Calculated properties

BiLa7Rb24Sb16O48 in P-3m1 by r2SCAN => cell volume per atom 21.4 Å3/atom
ordered In0.25Al1.75Ge2O7 in P1 by HSE06 => total magnetic moment per atom 0.00 μB/atom
dihafnium silicide(211) in I4/mcm by the study of adsorption in BEEF-vdW (on RPBE's structures) => Bayesian error estimate σ for the adsorption energy of hydrogen (BEEF-vdW) 0.08 eV
stannite HgCu2SiTe4 in I-42m by r2SCAN+rVV10 => calculated minimum vertical gap between the valence and conduction bands 0.34 eV
strontium metatantalate in Pnma by derived from HSE06, and from the study of doping limits (r2SCAN, against HSE06's band edges) => width of the Fermi-level window between the doping limits 3.72 eV
FeCaBaF7(101) in P2_1/c by r2SCAN+U => surface energy 0.52 J m⁻²
GaMgAgTe3 in I-42d by HSE06 => calculated minimum vertical gap between the valence and conduction bands 1.72 eV
CoCu2Sr2O2S2 in I4/mmm by HSE06 => formation energy from the elements -1.60 eV per atom
GaN5O14 in C2 by r2SCAN+rVV10 => total magnetic moment per atom 0.00 μB/atom
NiSi2P3 in Imm2 by r2SCAN => total magnetic moment per atom 0.00 μB/atom
AgIn2Te4 in R-3m, no spin by r2SCAN+rVV10 => theoretical density 7.11 g/cm³, E_coh per atom 2.89 eV per atom, total DOS at the Fermi energy 0.725 per eV per atom
copper germanide in Pm-3m by r2SCAN => theoretical density 8.82 g/cm³, ΔE vs. competing phases 34 meV atom⁻¹, E_coh per atom 3.86 eV per atom, total DOS at the Fermi energy 0.30 per eV per atom